compound  functional  remark  step-edge diffusion hop rate per path along the lower side of the step at 25 °C [s⁻¹]  step-edge diffusion hop rate per path along the lower side of the step at 100 °C [s⁻¹]  step-edge diffusion hop rate per path along the lower side of the step at 250 °C [s⁻¹]  step-edge diffusion hop rate per path along the lower side of the step at 400 °C [s⁻¹]
a single Co adatom at an A step (with a square microfacet) of Au(111)  transition-state theory on PBEsol with r2SCAN+rVV10's prefactor  the same calculation in r2SCAN+rVV10 missed its lab check on barriers  4.2  1100  630000  2.1e+07
single adatom of Sb at a step of type A (square microfacet) on Al(111)  transition-state theory on RPBE with r2SCAN+rVV10's prefactor  the same calculation in r2SCAN+rVV10 missed its lab check on barriers  1.6e+06  2.6e+07  6.5e+08  3.9e+09